First-principles data

InV2O6 (space group P-1, No. 2) was studied in r²SCAN, where its atomic volume equals 11.4 Å³ per atom. Within r²SCAN+rVV10, NdNiGe3 (space group Cmmm, No. 65) is found to have an atomic volume of 18.5 Å³ per atom. SrTe2 (space group I4/mcm, No. 140) was studied in r²SCAN+U+rVV10, where its atomic volume equals 34.5 Å³ per atom. Within r²SCAN, ZrW7 (space group Im-3m, No. 229) is found to have an atomic volume of 16.4 Å³ per atom.